Within HSE, manganese at a substitutional site (MnGe) in germanium (at the measured lattice, charge -2, spin 5/2, about Td symmetry, nucleus: Ge with 4 Ge at 2.44 to 2.45 Å, 8.0 Å from the atom with the most spin, mean of 12 alike) (remark: the isotropic part lacks core polarization) is found to have a ⁷³Ge isotropic HF parameter a of -0.60 MHz and a b(⁷³Ge) (hyperfine tensor with A∥ = a + 2b) of -0.03 MHz. Within r²SCAN on HSE06 geometries, Hf on Ge's site next to Si on Ge's site in alpha-quartz GeO2 [P3121] (charge +1, spin 1/2, about C1 symmetry, nucleus: Ge with 4 O at 1.73 to 1.76 Å, 3.48 Å from the atom with the most spin) (remark: HSE06, which gave the structure, may spread the hole too far; the isotropic part lacks core polarization) is found to have a ⁷³Ge isotropic HF parameter a of 3.74 MHz and a b(⁷³Ge) (hyperfine tensor with A∥ = a + 2b) of -0.10 MHz.